[r2SCAN] Ba4GdTc3O12 (C2/m): net magnetic moment μ = 0.00 μ_B/atom
[r2SCAN] BaCu2Sb2 (C2/m): intraband plasma frequency = 3.72 eV, √⟨v_F²⟩ = 7.36 ×10⁵ m/s, product of electrical resistivity ρ and carrier mean free path λ = 27.3 ×10⁻¹⁶ Ω m², minimum plasma frequency = 2.36 eV, largest principal plasma frequency = 4.72 eV, product of resistivity and electron mean free path along the most favourable axis = 18.5 ×10⁻¹⁶ Ω m²